DFT results

compound & symmetry & case & functional & result \\
\hline
B6N5P & Cm & -0.8% biaxial strain in the (001) plane & rev-vdW-DF2 & longest distance from B to its first shell of neighbours 1.467 Å; strain normal to the (001) plane 1.235 % \\
orthorhombic AlB$_{3}$N$_{4}$ & Pmm2 & 2 GPa & PBE+D3(BJ) & longest distance from B to its first shell of neighbours 1.576 Å; change in volume -5.458 % \\